First-principles data

cubic CaF₂, Ti substitutional on Ca (Ti_Ca)
functional: DFT-r2SCAN
remark: the spin is unsure
local magnetic moment on the Ti atom in charge state -2, within its PAW sphere: 1.71 μB

In₄AsP₃ (P-43m), Ti interstitial (Tiᵢ), atomically ordered alloy
functional: r²SCAN+rVV10
remark: the spin is unsure; a lower state may be missing
local magnetic moment on the Ti atom in charge state +1, within its PAW sphere: 1.89 μB

In₃AlAs₄ (P-43m), Ti interstitial (Tiᵢ), atomically ordered alloy
functional: r²SCAN+rVV10
remark: the spin is unsure; a lower state may be missing
local magnetic moment on the Ti atom in charge state +1, within its PAW sphere: 1.88 μB